Simulation summary

Calculations on monoclinic Hf3Zr3SiC2N3 (Cm) (under biaxial strain of +0.8% in the (001) plane) with GGA-PBEsol yield a volume of 13.2 Å^3/atom.

With EAM (force field), we obtain for tetragonal PtNi2 (I4/mmm) a volume of 11.8 Å^3/atom.

With HSE06@PBE, we obtain for trigonal Al4TeSe2S (P3m1) a theoretical minimum direct band gap of 1.960 eV.

Calculations on trigonal CdSiMoO6 (P312) with vdW-DF-C09 yield a theoretical VBM–CBM gap of 1.72 eV.

With GFN1-xTB (tight binding), we obtain for alpha-Sn (Fd-3m) (under biaxial strain of -1.5% in the (001) plane) an energy difference ΔE with respect to the unstrained lattice of 2.826 meV per atom and a direction-averaged in-plane stress σ_ip (positive for tension) of -0.877 GPa.

Calculations on tetragonal Bi2ScAlO6 (P4/mmm) (at 8 GPa) with GGA-PBE (remark: doubtful) yield a reciprocal of the direction-averaged inverse hole effective mass of 1.445 m₀.

With MACE-MPA-0 (machine-learned potential), we obtain for tetragonal TiNiCoAl (P4mm) a C44 of 91.14 GPa and a Voigt-Reuss-Hill Poisson ratio ν_VRH of 0.330.

Calculations on monoclinic GeSi3C6 (Cm) (under biaxial strain of -1% in the (001) plane) with AM05 yield an electronic density of states near the Fermi level (within about 0.2 eV) of 0.166 states/eV per atom.

With CHGNet 0.3.0 (machine-learned potential), we obtain for rhombohedral BaAl2B2O7 (R32) (under biaxial strain of +3% in the (0001) plane) a volume of 15.7 Å^3/atom.

With PET-OMat-S (machine-learned potential), we obtain for hexagonal TaN (P63/mmc) (lattice parameters set to HfN values) (remark: without LO-TO splitting) a highest Γ-point phonon frequency of 607 cm⁻¹.

Calculations on monoclinic Ag2Cu3Al3 (C2/m) (at 4 GPa) with r2SCAN meta-GGA yield a d_max from Cu to its first coordination shell of 3.218 Å and a ΔV/V of -3.003 %.

With r2SCAN meta-GGA, we obtain for trigonal SnWSeTe3 (P3m1) (at 3 GPa) a theoretical VBM–CBM gap of 0.00 eV.

Calculations on In4PAsSb2 (R3m) (-0.5% biaxial strain in the (0001) plane) with PET-MAD-S 1.6 (machine-learned potential) yield a volume of 30.6 Å^3/atom.

With PW91, we obtain for B2 TiZn (initial space group: Pmma) a volume of 15.5 Å^3/atom.

With PBE+U, we obtain for triclinic K2Co2P2O9 (P-1) a magnetic moment of 0.00 Bohr magnetons per atom.

Calculations on TiNi (P-6m2) (on the lattice of TiCu) with WC yield a magnetic moment of 0.00 Bohr magnetons per atom.